Calculated properties

ωB97M-V/SMD//B3LYP-D4 predicts that the aqueous cleavage of the Si-N bond of the silicon oxynitride cluster model Si(OSiH3)2(NH2)-NHSiH3 by HF with HCl (3 additional explicit water molecules, 1 M preassociated etchant, associative pathway) (remark: this method missed its lab check) has an Int3 adduct free energy vs. free reactants (25 °C) of -80.3 kJ/mol, a TS4 Gibbs energy ΔG referenced to the separate reactants at 25 °C (Si–N bond rupture) of -46.6 kJ/mol and a G(product complex) − G(separated reactants) at 25 °C of -107.3 kJ/mol.
ωB97M-V/SMD//B3LYP-D4 predicts that the cleavage of the Si–O bond in the Ti silicate model cluster SiF3-OTi(OH)3 by aqueous HF2⁻ (extra explicit waters: 3, etchant: 1 M, mechanism: associative) (remark: this method missed its lab check; includes the metal's uptake of water; the metal may hold too few waters; forms with a further bridge, which can be much lower, were left out) has an Int3 adduct free energy vs. free reactants (25 °C) of -61.7 kJ/mol, a TS4 Gibbs energy ΔG referenced to the separate reactants at 25 °C (Si–O bond rupture) of -6.2 kJ/mol and a G(product complex) − G(separated reactants) at 25 °C of -47.0 kJ/mol.
ωB97M-V/C-PCM//B3LYP-D4 gives aqueous Zr-O scission with HF2⁻ as the etching species (Zr(OH)3-OZr(OH)3 cluster for ZrO2) (2 additional explicit H₂O, etchant at 1 mol L⁻¹, path starting with binding of the new group at the metal center) (remark: this method missed its lab check; includes the metal's uptake of water; the metal may hold too few waters; forms with a further bridge, which can be much lower, were left out) a free-energy change from the separated reactants to the third intermediate at 25 °C (scissile bond intact, incoming non-water group coordinated to the metal) of -205.2 kJ/mol, a TS4 Gibbs energy ΔG referenced to the separate reactants at 25 °C (Zr–O bond rupture) of -138.7 kJ/mol and a G(product complex) − G(separated reactants) at 25 °C of -151.2 kJ/mol.
PBE0-D3(BJ)/SMD//B3LYP-D4 gives Si–N bond cleavage by F⁻ in the silicon nitride cluster model Si(NH2)2(OH)-NH2 in aqueous solution (extra explicit waters: 3, etchant: 1 M, mechanism: associative) (remark: this method missed its lab check) an Int3 adduct free energy vs. free reactants (25 °C) of 32.3 kJ/mol.